Simulation summary

crystal & space group & system & theory & result \\
\hline
Co1 Gd1 In5 & P4/mmm & - & PBEsol+U+SOC & magnetic moment per atom 1.00 μB/atom \\
Al1 K1 O4 Si1 & I-4 & (001)-plane biaxial strain: -0.5% & HSE06 & strain perpendicular to the (001) plane 0.417 % \\